At the HISS level, Pb substituting for Zr in 1T-ZrTe2 (P-3m1) (1 in 9) shows a density of states within about 0.4 eV of the Fermi level of 0.267 states/eV per atom.
According to r2SCAN-L, a neutral strontium self-interstitial (Sr_i) in rhombohedral Pd6Ca8Sr (R-3) (30-atom cell, from the pure elements) (remark: doubtful: it includes the strain energy of another functional's geometry) has a defect formation energy of 0.64 eV.
According to DFT-PBEsol, the monoclinic Ni4Co3Fe2(001) surface (C2/m) (10.5 Å film) has a work function of 4.86 eV.
At the PET-MAD-S 1.6 (machine-learned potential) level, the tetragonal Mo5Ta2(001) surface (I4/mmm) (11.1 Å film) shows a surface energy of 3.65 J/m².
According to r2SCAN+SOC, the (010) surface of Y6BS5 (C2/m) (11.6 Å film) has a work function of 2.39 eV.
At the DFT-r2SCAN level, tetragonal Ga2NiRhSr (I-4m2) shows a density of states within about 0.2 eV of the Fermi level of 0.366 states/eV per atom.
At the DFT-PBEsol level, trigonal CrMo2VN4 (P3m1) shows a lattice constant a of 2.772 Å and a lattice constant c of 10.80 Å.
According to DFT-r2SCAN, the (0001) surface of Mg3YSc3 (P63/m) (7.8 Å film) has a calculated band gap of 0.00 eV.
According to EAM (force field), the rhombohedral Al4Cu(10-11) surface (R-3m) (12.1 Å film) has a surface energy of 1.13 J/m².
At the DFT-PBEsol level, trigonal Sn4Pb2S3Se3 (P-3m1) shows a bulk modulus of 58 GPa.
According to DFT-r2SCAN, a neutral calcium vacancy (V_Ca) in tetragonal Zn2CaSr3 (P4/mmm) (24-atom cell) has a density of states within about 0.4 eV of the Fermi level of 0.848 states/eV per atom.
According to WC, a neutral zinc vacancy (V_Zn) (site 2 of 2) in rhombohedral Zn2HgS3 (R3) (24-atom cell, from the pure elements) (remark: doubtful: it includes the strain energy of another functional's geometry) has a defect formation energy of 3.72 eV.